Task: estimate the DFT-HSE06 result for the S_O defect in GaInO4Zn in P2/m, #10 (ordered cations, at the O site with nearest neighbours 3 In + 1 Zn (d_avg = 2.12 Å), spin moment 0 μB in the +4 charge state and 1 μB in the +3 charge state) (remark: it has rearranged away from the named sites; one charge is never the lowest (negative U); an unsure charge correction).
Answer: (+3/+4) charge transition level above the VBM 2.08 eV and (+3/+4) charge transition level below the CBM 0.94 eV